DFT results

Compound & Functional & Remark & Result \\
\hline
Se-substitutional I in freestanding ML InSe & HSE06 & such values missed their lab check & trap level E$_t$ − E$_v$ (+1/-1) 1.94 eV; trap depth E$_c$ − E$_t$ (+1/-1) 0.33 eV; vacuum-aligned ε(+1/-1) -4.50 eV \\
Al on Sn's site in free-standing monolayer SnSe (puckered) & dielectric-dependent range-separated hybrid r2SCAN & the same atoms are lower as another defect; such values missed their lab check & trap level E$_t$ − E$_v$ (0/-1) 1.46 eV; trap depth E$_c$ − E$_t$ (0/-1) 0.73 eV; vacuum-aligned ε(0/-1) -3.62 eV \\